Computed values

When monoclinic GeIn2Li4MgS6Te2 [P2, #3] is calculated with r²SCAN+rVV10, the calculated density is 3.54 g cm⁻³, the ΔE vs. competing phases is 52 meV/atom and the atomization energy per atom is 3.59 eV atom⁻¹.
We ran r2SCAN on cubic MgN2Ti [Fd-3m, #227] and found that its total magnetic moment per atom is 0.0 μB/atom.
When cubic CsNaO [P213, #198] is calculated with PBEsol, the atomic volume is 21 Å^3/atom.
When hexagonal CZnZr2 [P63/mmc, #194] is calculated with r2SCAN, the E_f is -0.6 eV atom⁻¹.